First-principles data

r2SCAN run on extra Fe atom in organosilicate glass (SiCOH) with one methyl group to each Si, charge q = -1, EF − E_VBM = Eg/2, mean of the per-cell minimum-energy sites (remark: not checked against measurements; the glass is a bond-switching model) finished: heat of solution relative to bulk Fe = 5.23 eV, dissolution energy with respect to a free Fe atom = 0.60 eV
r2SCAN+rVV10 run on Si27C18O45H54 model of porous organosilicate glass (SiCOH) with two methyls for every three silicon atoms, one NO molecule, most favorable site in one cell, center to nearest glass atom 2.9 Å before insertion, shortest contact after insertion 2.90 Å for O–H (remark: not checked against measurements; the glass is a bond-switching model; the search can miss sites where the gas takes an electron or reacts) finished: solution energy (relative to the free gas, negative if bound) = -0.23 eV, ZPE correction to E_sol = 0.02 eV
r2SCAN run on one Be interstitial in porous carbon-doped oxide (SiCOH) with a methyl-to-Si ratio of 2/3, charge q = +1, EF − E_VBM = Eg/2, mean of the per-cell minimum-energy sites (remark: not checked against measurements; the glass is a bond-switching model) finished: heat of solution relative to bulk Be = 2.00 eV, dissolution energy with respect to a free Be atom = -1.79 eV
r2SCAN run on cubic V (Im-3m, No. 229), point defect F_i, most favorable position, F 6-fold coordinated by V, with respect to F in gaseous F2 (remark: not checked against measurements; run without spin, though r2SCAN would give the crystal moments) finished: solution energy without ZPE correction = -2.51 eV, solution energy E_sol including zero-point energy = -2.47 eV